[LAK on r2SCAN geometries] low-density a-InGaZnO₄ model with ρ = 4.75 g·cm⁻³, Ga atom (bonded to 4 O; 3.44 Å from the defect) at interstitial H (charge +1; as a hydroxyl; nearest metals Zn at 2.5 Å, In at 2.6 Å, Ga at 2.6 Å, Zn at 2.6 Å and Zn at 2.8 Å) (remark: such values missed their lab check; a learned potential made the glass; includes a lasting rearrangement of the glass): quadrupole coupling C_Q of ⁷¹Ga = 20.2 MHz
[r2SCAN+rVV10//rev-vdW-DF2] CH₂CH on Al-terminated γ-TiAl(110) (remark: the same calculation in rev-vdW-DF2 missed its lab check; the slab's lower magnetic state isn't used): formation energy (against CH4(g) and H2(g)) = 2.11 eV
[harmonic transition-state theory on r2SCAN+rVV10//rev-vdW-DF2] the reaction (EtCp)* + O* → cyclo[C(CHCH3)CHCHCHCH]* + OH* on Co(0001) (remark: the same calculation in rev-vdW-DF2 missed its lab check on barriers): log10 of the forward rate constant in s⁻¹ (200 °C, per site at unit coverages) = 4.4, log10 of the forward rate constant in s⁻¹ (300 °C, per site at unit coverages) = 5.9, log10 of the forward rate constant in s⁻¹ (400 °C, per site at unit coverages) = 6.9, log10 of the backward rate constant in s⁻¹ (300 °C, per site at unit coverages) = 5.9
[r2SCAN] a-InGaZnO (In:Ga:Zn = 2:3:1), O atom (bonded to 1 In and 2 Ga at 1.91 to 2.13 Å), quenched sample no. 1, free of defects (remark: such values missed their lab check; a learned potential made the glass): quadrupole coupling C_Q of ¹⁷O = 5.42 MHz, field-gradient asymmetry η = 0.73
[rev-vdW-DF2//r2SCAN+rVV10] (0001) face of alpha-quartz SiO₂ bearing 9.7 geminal silanols per square nanometer, etch step (*O)2SiF2 + PF3(g) → (*O)SiF3 + *OPF2 (PF3 breaking the Si-O back bond), simulation box with 1.44 nm² in-plane area (remark: not checked against measurements): adsorption energy before reaction (negative if bound) = -0.20 eV, reaction energy (from the separated reactants to the product) = 1.81 eV, reaction energy (from the separated reactants to the product, at the best site found) = 1.35 eV
[optB88-vdW//PBE0-D3(BJ)] the gas-phase reaction Pt(CH3)3Cp → Pt(CH3)2Cp + CH3 (remark: not checked against measurements): reaction enthalpy at 298 K = 213.5 kJ/mol
[ωB97M-V/SMD//B3LYP-D4] aqueous cleavage of the Si-O bond of Si(OH)2-O in the ring Si(OH)2O(SiH2O)4 (a cluster model of SiO2) by HF with H3O⁺, explicit solvation by 3 extra waters, 1 molar etchant in preassociated form, associative channel (remark: this method missed its lab check; the change with temperature is unreliable): Gibbs energy barrier at 80 °C (largest rise from the reactants or any minimum reached first) = 73.6 kJ/mol, log10 of the Eyring rate per bond in s⁻¹ (80 °C, 1 mol/L of preassociated etchant) = 2.0
[LDA on r2SCAN geometries] ZnSe [F4̄3m], glide on (111) with slip vector 1/2[11̄0], shuffle plane, 2% in-plane biaxial tension (remark: not checked against measurements): unstable stacking fault energy (relaxed only along the normal) = 892 mJ/m²
[PBE0-D3(BJ) on r2SCAN+rVV10 geometries] Si₄O₅N₂ (amorphous), reaction Si-N + NH3 → Si-NH2 + H-N of one molecule with one Si-N bond, one bond chosen as representative, 1.71 Å long, coordination 4 N at the attacked Si and 3 Si at the leaving N, angles to the bond at that N 113° and 129° (remark: the same calculation in r2SCAN+rVV10 missed its lab check on reaction energies; a learned potential made the glass; other bonds change too; the attacked bond doesn't fully break): reaction energy (from the free gas and the empty glass, negative if favourable) = 1.94 eV
[HSE06 on r2SCAN geometries] GaN [P6₃mc], TED, Burgers vector 1/3⟨11-20⟩, line along [0001], glide plane (1-100), core structure: 5/7 ring, dipole array with cores 17 Å apart (remark: not checked against measurements): line energy (core and elastic parts) = 2.322 eV/Å
[r2SCAN] Ti₃AlC(001)–amorphous HfO₂–Ti₃AlC(001) junction, O atom (bonded to 4 Hf at 2.09 to 2.55 Å and 1 Ti at 2.42 Å; 2.4 Å into the amorphous HfO2 from the electrode's outer plane) in a stack (remark: one small model of the interface; the stack's own moments are left out): Bader charge of O (ground state) = -1.44 e, gain of electrons on the atom with a core hole (in the bands within about 1 eV of the Fermi level) = 0.01
[r2SCAN ΔSCF on r2SCAN+rVV10 geometries] clean Si(100)-p(2×2) surface with asymmetric dimers, Hf atom (bonded to 4 Cl, and to 2 Si of the surface) of intact adsorbed HfCl4, θ = 0.85 nm⁻² (remark: not checked against measurements; at best metastable, as a reacted form is lower; less sure, as electrons probably drifted into a level that the hole pulls down; less sure for a transition metal in a compound): core-level Hf 4f7/2 binding-energy shift (relative to Hf bonded to 4 Cl in gaseous HfCl4) = -2.06 eV, final-state (screening) part of the Hf 4f7/2 shift (relative to Hf bonded to 4 Cl in gaseous HfCl4) = -2.44 eV
[r2SCAN with semicore states] a-InGaZnO (In:Ga:Zn = 2:1:1), In atom (bonded to 6 O at 2.06 to 2.25 Å), quenched sample no. 6, free of defects (remark: such values missed their lab check, which had only other elements; a learned potential made the glass): quadrupole coupling C_Q of ¹¹⁵In = -269 MHz
[rev-vdW-DF2] adsorbed CH₃NH₂ on Al-terminated θ-CuAl₂(001): shortest bond from adsorbate N to surface Al = 2.07 Å, C-H bond length within the adsorbate = 1.10 Å, C-N bond length within the adsorbate = 1.48 Å, N-H bond length within the adsorbate = 1.03 Å
[scalar-relativistic CCSD(T)] an isolated pair of neutral Cr and Pt atoms, lowest electronic state found, head-on collision, by centre-of-mass energy (remark: not checked against measurements; lacks spin-orbit coupling, which matters here): distance of closest approach (at 10 eV) = 1.505 Å, distance of closest approach (at 30 eV) = 1.310 Å, distance of closest approach (at 100 eV) = 1.073 Å
[r2SCAN+rVV10] Hf₀.₅Zr₀.₅O₂:Ga (Pca2₁, 6.25% cation-site substitution, 1.56% of O sites vacant for charge balance), (111) film, +1% biaxial strain, one Hf₁₅Zr₁₅Ga₂O₆₃ SQS (remark: not checked against measurements): mean static permittivity (at fixed strain) = 24.7, static permittivity normal to the film (at fixed strain) = 25.1, mean optical permittivity = 4.83, static permittivity along the long axis a (at fixed strain) = 20.5, static permittivity along b (at fixed strain) = 26.0, static permittivity along the polar axis c (at fixed strain) = 27.7